Computed values

a-In-Zn-O (cation ratio In:Zn = 5:1), O atom (neighbours In at 2.10 Å (which has 6 O), In at 2.15 Å (5 O), In at 2.29 Å (5 O), In at 2.42 Å (6 O)), defect-free, quenched sample 5 by r2SCAN meta-GGA (remark: not checked against measurements; a learned potential made the glass) => initial-state O 1s core-level binding energy shift relative to the O average in the defect-free film 0.35 eV
Rh (rhodium) (No. 225), Ti_Rh + O_i defect complex, 108-site supercell by PBEsol on rescaled r²SCAN geometries (remark: not checked against measurements; the interaction reaches far, so further shells and periodic images may matter) => binding energy of the lowest-energy configuration found (positive = attractive) 0.848 eV
CH3NCHC(CH2)OH on the Ni/Si-terminated NiSi(010) surface (b < a < c setting) by RPBE//rev-vdW-DF2 (remark: the same calculation in rev-vdW-DF2 missed its lab check) => adsorption energy ΔE_ads (exothermic negative) -1.23 eV, E_f (vs. CH4(g), H2O(g), NH3(g), H2(g)) 5.24 eV
a free-standing (111) film of 5 cation layers cut from polar orthorhombic (Pca21) ZrO2, polar axis c, with 1 HCl taken up on each face per 46 Å² cell by one-shot HSE06 on r²SCAN+rVV10 orbitals and geometries (remark: this method missed its lab check; it may have no barrier to the lower form; sensitive to the arrangement of H; only metastable; the k-mesh can miss a band edge) => ionisation potential from the bulk valence band maximum at the positively polarised face 8.28 eV
Si at the Σ5 (210)[001] symmetric tilt grain boundary in fcc Al, substituting for Al 2.0 Å from the boundary plane, one solute atom per 0.89 nm² by r2SCAN meta-GGA (remark: this method missed its lab check) => E_seg vs. substitutional solute in bulk Al (E_seg < 0: segregation favored) -0.14 eV
reaction Ru(cyclo[C(CHCH3)CHCHCHCH])(dmpd)* → Ru(dmpd)* + cyclo[C(CHCH3)CHCHCHCH]* on Ru(0001), dmpd: 2,4-dimethylpentadienyl by r²SCAN+rVV10//rev-vdW-DF2 (remark: the same calculation in rev-vdW-DF2 missed its lab check; an adsorbate's ring lies on the surface, and has nearly left its metal) => forward activation barrier from the adsorbed reactant 0.69 eV
interstitial H defect in the near-interface region of an amorphous SiO2/monolayer MoS2 stack, 0.4 Å into the monolayer MoS2 from interface 1, bonded to 1 O at charge +1, bonded to 1 S at charge -1 by HSE06+D3(BJ) (remark: one site in one model; this method missed its lab check) => Fermi-contact term A_iso for Mo-95, atom of highest spin density, q = 0 39.2 MHz
In-Ga-Zn oxide (amorphous, 2:1:3 metal atomic ratio), Zn atom (bonded to 5 O; 3.26 Å from the defect) at an O vacancy holding one H (charge -1; as H on metal; the missing O was bonded to 2 In and 1 Ga; nearest metals Ga at 2.0 Å, In at 2.4 Å, In at 2.4 Å, Zn at 3.1 Å and Ga at 3.1 Å) by HSE06 on r²SCAN geometries (remark: such values missed their lab check; a learned potential made the glass; it may ionize in a larger cell; metals trap two of the electrons, and in HSE06 such forms are almost never as stable as charge +1; includes a lasting rearrangement of the glass) => ⁶⁷Zn quadrupolar coupling constant C_Q 8.7 MHz
amorphous In-Ga-Zn oxide (In:Ga:Zn = 1:2:1), O atom (neighbours Ga at 1.93 Å (which has 4 O), Ga at 1.93 Å (4 O), Zn at 1.99 Å (4 O), Zn at 2.20 Å (4 O); 2.36 Å from the defect) at an O vacancy (charge +2; the missing O was bonded to 1 In, 2 Ga and 1 Zn; nearest metals In at 2.2 Å, Ga at 2.3 Å, Ga at 2.3 Å, Zn at 2.4 Å and Ga at 3.2 Å) by HSE06 on r²SCAN geometries (remark: such values missed their lab check; a learned potential made the glass; includes a lasting rearrangement of the glass; the sign means little, as η is near 1) => ¹⁷O QCC (C_Q) 2.24 MHz, electric-field-gradient (EFG) asymmetry η 0.88
C-type yttrium oxide, nitrogen-nitrogen pair (N_{O}–N_{O}), in its lowest form at each charge by HSE06 hybrid DFT (remark: depends on the cell's size; its two charges lie on unlike sites or axes; not checked against measurements) => trap level Et − Ev (3+/4+) 0.82 eV
cuprite (cuprous oxide), substitutional vanadium impurity at the copper site by r2SCAN meta-GGA => Bader charge on V for defect charge state q = +2 1.44 e, Bader charge on V for defect charge state q = +1 1.27 e, Bader charge on V for defect charge state q = -1 1.26 e
hydroxylated α-Al2O3(0001), with 15.3 bridging OH per nm², reaction O-TaCl4* + H2O → O-TaCl3(OH)* + HCl (co-reactant's ligand exchange; following O-H* + TaCl5 → O-TaCl4* + HCl; the grafted Ta is bonded to one O and two OH of the surface), 1.37 nm² cell by r²SCAN+rVV10 => ΔZPE‡ relative to the adsorbed pre-reaction complex -0.01 eV, ZPE correction to the TS energy (relative to separated reactants) 0.09 eV, vibrational zero-point contribution to the adsorption energy ΔE_ads in the pre-reaction complex 0.09 eV, ΔZPE (separated reactants → separated products) -0.06 eV
In-Ga-Zn oxide (amorphous, 1:4:1 metal atomic ratio), O atom (bonded to 1 In and 3 Ga; 3.44 Å from the defect) at interstitial H (charge +1; as a hydroxyl; nearest metals Ga at 2.3 Å, Zn at 2.3 Å, Ga at 2.4 Å, Ga at 2.5 Å and In at 2.8 Å) by r2SCAN meta-GGA (remark: not checked against measurements; a learned potential made the glass; without the cell's charged background, about 0.2 eV higher per unit of positive charge; with the core hole its sign may differ) => initial-state O 1s core-level binding energy shift relative to the O average in the defect-free film 0.08 eV, O 1s BE shift (initial state only, same atom, defective minus pristine) 0.19 eV
amorphous-phase HfOF2, reaction Hf* + 4 F* + 3 SiI4(g) → Hf vacancy + HfFI3(g) + 3 SiFI3(g) at a top Hf atom (originally bonded to 6 F), 1.39 nm² cell by ωB97M-V//r²SCAN+rVV10 (remark: r2SCAN+rVV10 missed its lab check on which materials etch; one site of one small amorphous model) => overall reaction energy per removed atom 2.35 eV
gaseous AlMe(OAc), name: (acetato)(methyl)aluminium by G0W0@ωB97X-D3(BJ)//ωB97X-D3(BJ) (remark: not checked against measurements) => binding energy of occupied level 13, counted from the highest, with levels of like energy grouped 21.8 eV, binding energy of occupied level 14, counted from the highest, with levels of like energy grouped 25.0 eV, binding energy of occupied level 15, counted from the highest, with levels of like energy grouped 31.0 eV, binding energy of occupied level 16, counted from the highest, with levels of like energy grouped 34.3 eV
ZrSiO4 (zirconium silicate) (No. 141), phosphorus-phosphorus pair (P_{Si}–P_{Si}), in its lowest form at each charge by DD-r²SCAN (remark: the pair may not be bound; not checked against measurements) => relaxation volume (charge state -2, electron reservoir at the VBM) 10.2 Å3, relaxation volume ΔV_rel of the -2 charge state, Fermi energy at the conduction band edge 1.6 Å3, gradient of formation energy against tensile biaxial strain, (001) plane, charge -2, p-type limit (EF at VBM) -52 meV/%, rate of change of the formation energy with uniaxial-stress tensile strain along [100], q = -2, Fermi energy at the valence band edge, lowest value over orientations -36 meV/%, strain coefficient of the formation energy (tension positive) for uniaxial loading along [100] with free lateral relaxation, most positive over orientations, charge -2, Fermi level at EV -13 meV/%
gas-phase dissociative ionization e⁻ + CoCp(CO)(OH2) → CoCp(CO)⁺ + H2O + 2 e⁻ by ωB97M-V//ωB97X-D3(BJ) (remark: not checked against measurements; a ground state's spin is unsure) => thermochemical reaction threshold ΔE(0 K) 7.50 eV
oxidation of the Ge–Si bond in GeH(SiH3)2-SiH3 (a cluster model of SiGe) by aqueous H2O2 in the presence of F⁻, 3 further explicit waters, etchant at 1 mol/L, its parts already together, multistep oxidation by ωB97M-V/SMD//B3LYP-D4 (remark: this method missed its lab check; the change with temperature is unreliable; ωB97M-V's barriers for Ge and SiGe are far above those from measured etch rates) => Δ‡G at 80 °C (greatest increase from the reactants or any preceding local minimum) 100.2 kJ/mol, log10 of the reaction rate per bond in 1/s from the Eyring equation at 80 °C with the preassociated etchant complex at 1 M -2.0
Si0.5Ge0.5(100), with OH on each dimer's Si and H on its Ge, on alternate sides of the row, band of the O-H stretch of OH bonded to Si (3 modes per cell) at the reacting site before the step O-H* + SiMe3(NMe2) → O-SiMe3* + HNMe2, 1.2 nm² cell by DFT (PBEsol) (remark: not checked against measurements; one random arrangement of the alloy; rough, from few k-points) => sum of the two in-plane components of the infrared intensity per cell 220 km/mol
amorphous In-Ga oxide (In:Ga = 2:1), O atom (bonded to 4 In; 2.76 Å from the defect) at an O vacancy (charge 0; the missing O was bonded to 4 In; nearest metals In at 1.7 Å, In at 1.9 Å, In at 2.3 Å, In at 2.4 Å and Ga at 3.5 Å) by r2SCAN meta-GGA (remark: not checked against measurements; a learned potential made the glass; it may ionize in a larger cell; with the core hole its sign may differ) => initial-state O 1s core-level binding energy shift relative to the O average in the defect-free film -0.12 eV, O 1s BE shift (initial state only, same atom, defective minus pristine) 0.09 eV
Al(CH3CH(CH3)O)(CH3)2 + PH3 → Al(CH3CH(CH3)O)(CH3)(PH2) + CH4 (gas phase) by transition-state theory with Eckart tunneling on PW6B95-D3(BJ)//ωB97X-D3(BJ) (remark: the same calculation in ωB97M-V missed its lab check on rates) => log10 k at 100 °C (high-pressure limit, k in cm³ molecule⁻¹ s⁻¹) -28.0, log10 k at 200 °C (high-pressure limit, k in cm³ molecule⁻¹ s⁻¹) -25.2, log10 k at 300 °C (high-pressure limit, k in cm³ molecule⁻¹ s⁻¹) -23.3, log10 k at 400 °C (high-pressure limit, k in cm³ molecule⁻¹ s⁻¹) -21.9
an adlayer of Cp on Al-terminated D023-ZrAl3(110), 1.47 nm² cell by RPBE//rev-vdW-DF2 (remark: not checked against measurements) => average formation energy per adsorbate at a coverage of 4.8 nm⁻², relative to gas-phase CH4 and H2 7.28 eV
gas-phase dissociative ionization e⁻ + HfF3(NMe2) → HfF3 + NMe2⁺ (rearranged) + 2 e⁻ by ωB97M-V//ωB97X-D3(BJ) (remark: not checked against measurements) => thermochemical reaction threshold ΔE(0 K) 9.88 eV
hydrogenated amorphous silicon, with 10% H (modelled as H12Si108), reaction Si-Si + HCl → Si-Cl + H-Si of one molecule with one Si-Si bond, at one 2.29 Å bond picked as typical, with the attacked Si bonded to 1 H and 3 Si, and the leaving Si to 4 Si at angles of 103°, 113° and 123° to the bond by r²SCAN+rVV10 (remark: a learned potential made the glass; other bonds change too; some cells of the glass have a lower form; the attacked bond doesn't fully break) => ΔZPE of reaction (vs. free molecule + bare glass) 0.04 eV
a-In-Ga-O (cation ratio In:Ga = 3:1), O atom (bonded to 2 In and 2 Ga; 2.77 Å from the defect) at an O vacancy holding one H (charge +1; as H on metal; the missing O was bonded to 3 In; nearest metals In at 2.2 Å, In at 2.5 Å, In at 2.6 Å, In at 2.8 Å and Ga at 3.0 Å) by r2SCAN meta-GGA (remark: such values missed their lab check; a learned potential made the glass) => ¹⁷O QCC (C_Q) 3.35 MHz, electric-field-gradient (EFG) asymmetry η 0.39
BAs (F-43m), Ge on B's site at the B core of the 30° Shockley partial, Burgers vector 1/6⟨112⟩, line along ⟨110⟩, glide plane (111), core structure: glide set, with its core atoms paired along the line, one defect per 13.5 Å of line by dielectric-dependent r²SCAN hybrid on r²SCAN geometries (remark: the same calculation in r2SCAN missed its lab check in Si; includes the potential of a charged line, which depends on the cell) => segregation energy to the dislocation for charge state +1, sign chosen so that positive means attraction 1.00 eV
wurtzite GaN (P63mc), Li on Ga's site next to Mn on Ga's site, charge 0, spin 1, about Cs symmetry, nucleus: Mn with 4 N at 1.71 to 1.84 Å, part of the defect and with the most spin by DD-PBE0 on HSE06 geometries (remark: transition-metal guests' couplings missed their lab check; the orbital term is left out, and may be large) => ⁵⁵Mn isotropic hyperfine coupling constant -81.7 MHz, uniaxial hyperfine parameter b of manganese-55 (defined by A∥ = a + 2b) -25.2 MHz
monoclinic (P21/c) ZrO2 with La on 6.25% of the cation sites and F on 3.12% of the anion sites, stress-free, one quasi-random Zr30La2O62F2 cell by HSE06 on r²SCAN+rVV10 geometries (remark: not checked against measurements) => calculated E_gap (counting any defect levels) 5.3 eV
GaP (gallium phosphide) (No. 216), Ga primary knock-on atom (PKA), bonded to 4 P, 144-atom cell at 0 K, kicked along [1 1 0.17], 28° from pointing at a bonded neighbour, on a line that passes 0.5 Å from the Ga atom 3.8 Å ahead, one trajectory after a recoil of 35.7 eV by r²SCAN molecular dynamics => t(E_pot,max) 135.2 fs, displacement of the primary knock-on atom from its lattice site at maximum potential energy 3.97 Å, minimum Ga–Ga pair separation r_min attained in the simulation box 1.66 Å, shortest Ga-P interatomic distance in the supercell during the trajectory 1.65 Å, minimum P–P pair separation r_min attained in the simulation box 1.87 Å
low-cristobalite SiO2(101) with 4.9 single silanol groups per square nanometre, reaction O-H* + V(NEtMe)4 → O-V(NEtMe)3* + HNEtMe (first ligand exchange), 1.63 nm² cell by RPBE//r²SCAN+rVV10 (remark: not checked against measurements; other bonds change too) => reaction energy after desorption of the gaseous product, relative to the separated reactants -0.30 eV, reaction energy excluding product desorption (separated reactants to adsorbed products) 0.48 eV, desorption energy of the gas-phase product -0.78 eV
4H-silicon carbide (No. 186), carbon monovacancy complexed with a substitutional vanadium impurity at the silicon site, in its lowest form at each charge by r2SCAN meta-GGA (remark: the spin is unsure; not checked against measurements) => V_rel (q = 0) -1.0 Å3, strain derivative of the formation energy in charge state 0 under tensile biaxial strain in the (001) plane -86 meV/%, lowest slope of formation energy vs. tensile strain among defect orientations, uniaxial stress along [100], charge 0 -63 meV/%, highest slope of formation energy vs. tensile strain among defect orientations, uniaxial stress along [100], charge 0 23 meV/%
a-In-Zn-O (cation ratio In:Zn = 2:1), In atom (with a share of the trapped electrons; neighbours O at 2.11, 2.21, 2.27 and 2.52 Å; nearest metal In at 2.86 Å; 1.65 Å from the defect) at an O vacancy (charge 0; the missing O was bonded to 3 In and 1 Zn; nearest metals In at 1.6 Å, Zn at 1.8 Å, In at 2.0 Å, In at 2.9 Å and In at 3.7 Å) by HSE06 ΔSCF on r²SCAN geometries (remark: not checked against measurements; a learned potential made the glass; includes a lasting rearrangement of the glass) => In 3d core-level binding energy shift relative to the In average in the defect-free film -0.09 eV